We ran PBEsol on HSE06 geometries on a N–P defect pair (N_O–P_Si) in zircon-type HfSiO4 (charge -1, spin 1/2, about C1 symmetry, nucleus: Si with 4 O at 1.61 to 1.63 Å, 3.65 Å from the atom with the most spin) (remark: this charge is never the stable one; not a gapped ground state in this method) and found that its ∫(ρ↑ − ρ↓) dV over the atom's Voronoi cell is 0.007 electrons.
When a Ca–Ta defect pair (Ca_Hf–Ta_Hf) in monoclinic HfO2 [P21/c, No. 14] (charge 0, spin 1/2, about C1 symmetry, nucleus: Hf with 7 O at 2.04 to 2.26 Å, 3.98 Å from the atom with the most spin) is calculated with HSE (remark: this charge is never the stable one), the ∫(ρ↑ − ρ↓) dV over the atom's Voronoi cell is 0.006 electrons, the integrated p spin density inside the atomic PAW sphere is 0.002 electrons and the N_d↑ − N_d↓ in the atom's PAW sphere is 0.003 electrons.
We ran r2SCAN on HSE06 geometries on a Rh-on-Si substitution in 4H-SiC [P63mc, No. 186] (4H polytype, charge -2, spin 3/2, on the hexagonal site of Si, about C3v symmetry, nucleus: C with 3 Si at 1.82 Å and 1 Rh at 2.07 Å, 2.07 Å from the atom with the most spin, mean of 3 alike) and found that its ∫(ρ↑ − ρ↓) dV over the atom's Voronoi cell is 0.193 electrons.
When Au on Si's site next to Se on Si's site in diamond cubic Si [Fd-3m] (charge +1, spin 1, about C3v symmetry, nucleus: Si with 4 Si at 2.35 to 2.36 Å, 5.92 Å from the atom with the most spin, mean of 6 alike) is calculated with DD-PBE0 on HSE06 geometries (remark: the ground state is unsure), the ∫(ρ↑ − ρ↓) dV over the atom's Voronoi cell is 0.035 electrons.
When an Al-on-Y substitution in cubic Y2O3 [Ia-3, No. 206] (charge +2, spin 1, on the Y site with 6 O at a mean 2.28 Å, about C2 symmetry, nucleus: Y with 6 O at 2.22 to 2.48 Å, 2.34 Å from the atom with the most spin, mean of 2 alike) is calculated with PBEsol on HSE06 geometries, the ∫(ρ↑ − ρ↓) dV over the atom's Voronoi cell is -0.006 electrons.
We ran HSE on a C–Y defect pair (C_O–Y_Zr) in Hf1 O4 Zr1 [Pc, No. 7] (polar orthorhombic phase, Hf and Zr in alternate (001) planes, charge +2, spin 1/2, on the O site with 2 Hf and 2 Zr at a mean 2.19 Å, about C1 symmetry, nucleus: Hf with 6 O at 2.02 to 2.30 Å and 1 C at 2.26 Å, 2.26 Å from the atom with the most spin) and found that its ∫(ρ↑ − ρ↓) dV over the atom's Voronoi cell is 0.077 electrons, its atomic s spin population ρ_s (PAW sphere) is 0.001 electrons, its integrated p spin density inside the atomic PAW sphere is 0.006 electrons and its N_d↑ − N_d↓ in the atom's PAW sphere is 0.066 electrons.
When a Hf–Zn defect pair (Hf_Al–Zn_Al) in alpha-Al2O3 (charge +1, spin 1/2, about C1 symmetry, nucleus: Hf with 6 O at 1.99 to 2.09 Å, part of the defect, 3.98 Å from the atom with the most spin) is calculated with DD-PBE0 on HSE06 geometries (remark: HSE06, which gave the structure, may spread the hole too far), the ∫(ρ↑ − ρ↓) dV over the atom's Voronoi cell is -0.002 electrons.
We ran DD-PBE0 on HSE06 geometries on Ga on Sn's site next to Ta on Sn's site in rutile SnO2 [P42/mnm] (charge +1, spin 1/2, about Cs symmetry, nucleus: Sn with 6 O at 2.05 to 2.09 Å, 4.73 Å from the atom with the most spin, mean of 2 alike) and found that its ∫(ρ↑ − ρ↓) dV over the atom's Voronoi cell is 0.000 electrons.
When the Bi–vacancy pair (Bi_Ge–V_Ge) in diamond-cubic Ge (at the measured lattice, charge 0, spin 1/2, about Cs symmetry, nucleus: Ge with 4 Ge at 2.45 to 2.48 Å, 4.2 Å from the atom with the most spin, mean of 2 alike) is calculated with HSE (remark: probably depends on the cell's size; sensitive to the k-mesh), the ∫(ρ↑ − ρ↓) dV over the atom's Voronoi cell is 0.022 electrons, the atomic s spin population ρ_s (PAW sphere) is 0.001 electrons and the integrated p spin density inside the atomic PAW sphere is 0.013 electrons.
We ran PBEsol on HSE06 geometries on a Pd-on-Ga substitution in zinc-blende GaAs (charge -1, spin 1, about C3v symmetry, nucleus: Ga with 4 As at 2.41 to 2.47 Å, 3.95 Å from the atom with the most spin, mean of 3 alike) (remark: the ground state is unsure; sensitive to the k-mesh) and found that its ∫(ρ↑ − ρ↓) dV over the atom's Voronoi cell is 0.014 electrons.
When a Fe–N defect pair (Fe_Ga–N_i) in wurtzite GaN [P63mc, No. 186] (charge 0, spin 2, about Cs symmetry, nucleus: Fe with 5 N at 1.77 to 2.06 Å, part of the defect and with the most spin) is calculated with PBEsol on HSE06 geometries, the ∫(ρ↑ − ρ↓) dV over the atom's Voronoi cell is 3.001 electrons.
When a Cd–O defect pair (Cd_Ga–O_P) in zinc-blende GaP (charge -1, spin 1/2, about C3v symmetry, nucleus: P with 4 Ga at 2.36 to 2.38 Å, 6.08 Å from the atom with the most spin, mean of 6 alike) is calculated with DD-PBE0 on HSE06 geometries (remark: this charge is never the stable one; probably depends on the cell's size), the ∫(ρ↑ − ρ↓) dV over the atom's Voronoi cell is 0.009 electrons.
We ran PBEsol on HSE06 geometries on an Al–P defect pair (Al_Si–P_Si) in sinoite (Si2N2O) (charge -1, spin 1/2, about C1 symmetry, nucleus: P with 1 O at 1.61 Å and 3 N at 1.71 to 1.89 Å, part of the defect and with the most spin) (remark: this charge is never the stable one) and found that its ∫(ρ↑ − ρ↓) dV over the atom's Voronoi cell is 0.412 electrons.
We ran PBEsol on HSE06 geometries on a P–P defect pair (P_Si–P_Si) in O4 Si1 Zr1 [I41/amd, No. 141] (charge +1, spin 1/2, about Cs symmetry, nucleus: P with 4 O at 1.52 to 1.55 Å, part of the defect, 3.7 Å from the atom with the most spin) (remark: this charge is never the stable one) and found that its ∫(ρ↑ − ρ↓) dV over the atom's Voronoi cell is 0.012 electrons.
We ran r2SCAN on HSE06 geometries on a Ga-on-P substitution in zinc-blende InP (charge -1, spin 1/2, about C1 symmetry, nucleus: Ga with 4 In at 2.52 to 2.68 Å, part of the defect and with the most spin) and found that its ∫(ρ↑ − ρ↓) dV over the atom's Voronoi cell is 0.293 electrons.
When a Pt-on-Zn substitution in wurtzite ZnO (charge -1, spin 1/2, about Cs symmetry, nucleus: Zn with 4 O at 1.98 to 1.99 Å, 2.85 Å from the atom with the most spin, mean of 2 alike) is calculated with PBEsol on HSE06 geometries, the ∫(ρ↑ − ρ↓) dV over the atom's Voronoi cell is 0.027 electrons.
We ran PBEsol on HSE06 geometries on C on O's site next to Cl on O's site in monoclinic ZrO2 [P21/c] (charge -2, spin 1/2, on the O site with 4 Zr at a mean 2.21 Å and the O site with 3 Zr at a mean 2.09 Å, about C1 symmetry, nucleus: Zr with 7 O at 2.02 to 2.31 Å, 3.27 Å from the atom with the most spin) and found that its ∫(ρ↑ − ρ↓) dV over the atom's Voronoi cell is 0.026 electrons.
When Tc on a lattice site in diamond (C) (charge +1, spin 1, about Td symmetry, nucleus: Tc with 12 C at 1.84 to 2.58 Å, part of the defect and with the most spin) is calculated with DD-PBE0 on HSE06 geometries, the ∫(ρ↑ − ρ↓) dV over the atom's Voronoi cell is 1.550 electrons.